Calculated properties

LaSc3N4 (P-43m) (in the unit cell of YSc3N4) was studied in r²SCAN-L, where its calculated E_g (direct) equals 2.285 eV.